crystal, case, functional, remark, ¹¹⁵In NQCC (C_Q) [MHz]
low-density amorphous structure of InGaZnO4 at 5.24 grams per cubic centimetre, "In atom (bonded to 4 O and 1 H; to 6 O without the defect; 2.21 Å from the defect) at an O vacancy holding two H (charge +2; as one H on metal and a hydroxyl; the missing O was bonded to 2 In and 2 Zn; nearest metals Zn at 1.9 Å, Zn at 2.0 Å, In at 2.3 Å, In at 2.7 Å and Ga at 3.5 Å)", LAK on r2SCAN geometries, "such values missed their lab check, which had only other elements; a learned potential made the glass", 166